At the HSE06-D3(BJ)//r2SCAN+rVV10 level, the etch step (*O)Si(OH)3 + H2O(g) → *OH + Si(OH)4(g) (H2O breaking the last Si-O back bond; once the site has reacted with 2 H2O) on α-cristobalite SiO2(101) surface with 4.9 single silanols/nm² (1.63 nm² cell) shows an E_LUMO of the reacted slab (E_vac = 0, any gas product removed) of -1.34 eV.
According to r2SCAN+rVV10, the reaction Si-H* + GaMe3 → Si-GaMe2* + CH4 (ligand exchange on a hydrogen-ended surface) on Si(111) with each surface Si atom capped by one hydrogen atom (1.15 nm² cell) (remark: its k-points omit Γ, so the gap may be too wide) has a post-reaction slab LUMO (vs. vacuum, any volatile product removed) of -3.39 eV.